Simulation summary

Crystal & Space group & Case & Theory & Remark & Result \\
\hline
4H-silicon carbide & - & oxygen interstitial, net magnetization 1 μB (q = +1), 0 μB (q = 0), metastable geometry for q = 0 & HISS + one-dimensional multiphonon theory with HSE06 coupling & the carrier changes its orbital on the way; from an extrapolated curve; such values missed their lab check badly, and real capture can be far faster & hole-capture cross section of the 0 charge state at 300 K, direct multiphonon process 2.5e-16 cm² \\
m-hafnia & - & substitutional rhodium impurity at the hafnium site, net magnetization 1 μB (q = -2), 0 μB (q = -3), metastable geometry for q = -3 & HSE06 + one-dimensional multiphonon theory & a lower electronic state was found; one vibration describes it poorly; depends on where the coupling is taken; such values missed their lab check badly, and real capture can be far faster & electron trapping cross-section at 300 K, direct multiphonon mechanism, trap charge -2 before capture 1.3e-21 cm²; electron trapping cross-section at 450 K, direct multiphonon mechanism, trap charge -2 before capture 2.9e-20 cm²; C_n (300 K, direct multiphonon capture, defect charge q = -2 before capture) 1.3e-14 cm³/s; activation energy of the electron capture cross-section near 300 K, charge state -2 0.22 eV \\
wurtzite GaN & P63mc & interstitial Co, net spin 3 μB at charge +2 and 2 μB at charge +1 & HSE06 + one-dimensional multiphonon theory & other routes probably dominate; such values missed their lab check badly, and real capture can be far faster & electron trapping cross-section at 300 K, direct multiphonon mechanism, trap charge +2 before capture 9.9e-22 cm²; electron trapping cross-section at 150 K, direct multiphonon mechanism, trap charge +2 before capture 3.2e-22 cm²; electron trapping cross-section at 450 K, direct multiphonon mechanism, trap charge +2 before capture 5.8e-21 cm²; C_n (300 K, direct multiphonon capture, defect charge q = +2 before capture) 2.6e-14 cm³/s; activation energy of the electron capture cross-section near 300 K, charge state +2 0.09 eV \\
beta-silicon nitride & - & gold interstitial, net spin moment: 1 μB for charge -2, 0 μB for charge -3 & DD-r2SCAN + one-dimensional multiphonon theory with HSE06 coupling & one charge is never the lowest (negative U); the repulsion is overstated; depends on where the coupling is taken; such values missed their lab check badly, and real capture can be far faster & electron trapping cross-section at 300 K, direct multiphonon mechanism, trap charge -2 before capture 1.5e-19 cm² \\